Computed values

crystal & theory & cation-site NH$_3$ adsorption energy [eV] \\
\hline
alpha-Ga$_2$O$_3$(0001) & r²SCAN & -1.39 \\